Computed values

vapor-phase conversion of IrF₆ and AlH(CH₃)₂ into IrHF₅ and Al(CH₃)₂F by exchange of ligands by ωB97X-D3(BJ) -> Ir-H distance (new bond in the first product) 1.59 Å, Ir-H Mayer bond order (new bond in the first product) 0.88, Hirshfeld charge on the Ir in the first product 0.77 e, Al-F distance (new bond in the second product) 1.67 Å, Al-F Mayer bond order (new bond in the second product) 1.06, Hirshfeld charge on the Al in the second product 0.65 e
the gas-phase ligand exchange Ir(acac)(CO)2 + AlH(CH3)2 → IrH(CO)2 + Al(acac)(CH3)2, acac: acetylacetonate by ωB97X-D3(BJ) -> Ir-H distance (new bond in the first product) 1.54 Å, Ir-H Mayer bond order (new bond in the first product) 0.97, Hirshfeld charge on the Ir in the first product -0.01 e, Al-O distance (new bond in the second product) 1.85 Å, Al-O Mayer bond order (new bond in the second product) 1.34, Hirshfeld charge on the Al in the second product 0.50 e
gaseous IrH(CO)3⁻, doublet, anion of: tricarbonylhydridoiridium by ωB97X-D3(BJ) -> Ir-H distance 1.662 Å, shortest Ir-C distance (center to ligand) 1.894 Å, longest Ir-C distance (center to ligand) 1.901 Å, smallest C-Ir-C angle 97 degrees, largest C-Ir-C angle 167 degrees, smallest C-Ir-H angle 83 degrees
gaseous IrH⁺, quartet, cation of: iridium monohydride by ωB97X-D3(BJ) -> Ir-H distance 1.557 Å
gaseous IrHCl2⁺, quartet, cation of: dichlorohydridoiridium by ωB97X-D3(BJ) -> Ir-H distance 1.543 Å, Ir-Cl distance (center to ligand) 2.147 Å, Cl-Ir-Cl angle 173 degrees, Cl-Ir-H angle 93 degrees